Cd replacing Cu in hexagonal CuCaP [P63/mmc] (1/8 substitution) was studied in DFT (PBE) (remark: doubtful), where its density of states within about 0.4 eV of the Fermi energy equals 0.226 states/eV per atom.
tetragonal ZrCo2Si2 [I4/mmm] was studied in DFT (r2SCAN), where its density of states within about 0.4 eV of the Fermi energy equals 0.489 states/eV per atom.
A neutral Se vacancy defect (site 2 of 3) in trigonal WNbSSe3 [P3m1] (24-atom supercell) was studied in optB88-vdW, where its density of states within about 0.4 eV of the Fermi energy equals 0.474 states/eV per atom.
Within DFT (LDA), Ta2NbV3N6 [P31m] is found to have a density of states within about 0.4 eV of the Fermi energy of 0.520 states/eV per atom and a NbVN2–TaVN2 mixing energy (P3m1 endmembers as reference) of -0.782 meV per atom.
A sheet of HfSn3Te8 was studied in DFT (r2SCAN), where its density of states within about 0.4 eV of the Fermi energy equals 0.399 states/eV per atom.
B2 ZnAg was studied in PBE+D3(BJ), where its density of states within about 0.4 eV of the Fermi energy equals 0.236 states/eV per atom.
monoclinic Cd2PdPt [C2/m] was studied in DFT (PBE), where its density of states within about 0.4 eV of the Fermi energy equals 0.464 states/eV per atom.
A neutral Nb vacancy defect in orthorhombic MoNb2N3 [Cmcm] (36-atom supercell) was studied in r2SCAN+SOC, where its density of states within about 0.4 eV of the Fermi energy equals 0.212 states/eV per atom.
orthorhombic AuLa [Cmcm] (at a (001) biaxial strain of -0.5%) was studied in DFT (r2SCAN), where its density of states within about 0.4 eV of the Fermi energy equals 0.726 states/eV per atom.
C14 Mn2Zr was studied in DFT (LDA), where its density of states within about 0.4 eV of the Fermi energy equals 1.385 states/eV per atom and its largest on-site spin moment equals 0.000 μ_B.
A neutral Ti vacancy defect (next to 3 C and 3 N) in monoclinic Ti3Hf3C2N4 [Cm] (36-atom supercell) was studied in DFT (PBEsol), where its density of states within about 0.4 eV of the Fermi energy equals 0.248 states/eV per atom.
orthorhombic Pt3IrMo4 [Pmm2] was studied in DFT (LDA) (remark: doubtful: the average over energy may be far from the value at the Fermi level itself, and can even change the other way), where its density of states within about 0.4 eV of the Fermi energy equals 0.614 states/eV per atom.
Within DFT (r2SCAN), trigonal ordered Hf0.5Zr0.5 [P-3m1] is found to have a density of states within about 0.4 eV of the Fermi energy of 0.825 states/eV per atom.
Within DFT (PBE), tetragonal Hf2GeSiTe2 [P-4m2] is found to have a density of states within about 0.4 eV of the Fermi energy of 0.172 states/eV per atom.
Ga replacing Si (5-fold site) in tetragonal IrCaSi3 [I4mm] (1/15 substitution) was studied in DFT (PBE), where its density of states within about 0.4 eV of the Fermi energy equals 0.368 states/eV per atom.
Within DFT (r2SCAN), monoclinic Mo2Nb2SeS5 [Pm] is found to have a density of states within about 0.4 eV of the Fermi energy of 0.358 states/eV per atom and a NbMoSe3–NbMoS3 mixing energy (P21/m endmembers as reference) of 7.242 meV per atom.